{"formula": "TlBi2F7", "sg": "P21/c", "xc": "hybrid DFT (HSE06)", "theoretical bandgap energy [eV]": 5.48}
{"formula": "Ba4AsBr5", "sg": "Immm", "xc": "DFT (r2SCAN)", "mean atomic volume [Å³ per atom]": 40.7}
{"formula": "Cd2ZnTe2Se", "sg": "Cmc21", "xc": "hybrid DFT (HSE06)", "theoretical bandgap energy [eV]": 1.69}
{"formula": "MnSiB", "sg": "P21/m", "xc": "DFT (r2SCAN)", "remark": "the magnetic order is undecided", "net magnetic moment μ [μB/atom]": 0.00}
{"formula": "CaFe3Ti4O12", "sg": "Im-3", "xc": "spin-polarised G0W0@HSE06", "energy of the lowest unoccupied d state relative to the CBM (G0W0 on HSE06) [eV]": 0.00}
{"formula": "TiV2O7", "sg": "Pa-3", "xc": "hybrid DFT (HSE06)", "theoretical bandgap energy [eV]": 3.49}
{"formula": "CaI4", "sg": "P-1", "xc": "r²SCAN+rVV10", "net magnetic moment μ [μB/atom]": 0.00}
{"formula": "BiRu2O7", "sg": "I212121", "xc": "DFT (r2SCAN)", "site magnetic moment (max.) [μ_B]": 1.12, "magnetization [T]": 0.00, "abs((N_↑ − N_↓)/(N_↑ + N_↓)) at EF [%]": 0.00, "lowest energy among non-FM spin configurations, referenced to FM [meV per magnetic atom]": -63}
{"formula": "Rb2KAlO3", "sg": "Cmme", "xc": "DFT (r2SCAN)", "net magnetic moment μ [μB/atom]": 0.00}
{"formula": "spinel CdCr2S4", "sg": "Fd-3m", "xc": "PBEsol+DMFT at 600 K with a fixed double counting", "magnetic-ion PDOS normalized to the total DOS at the poorer DMFT gap edge (0 when the gap is absent or determined by a wide band) [%]": 53}
{"formula": "perovskite NaSbO3", "xc": "DFT (r2SCAN)", "G [GPa]": 107, "Young modulus [GPa]": 259}
{"formula": "ordered ZrSe1.5S1.5", "sg": "Pm", "xc": "r²SCAN+rVV10", "G [GPa]": 20, "Young modulus [GPa]": 52}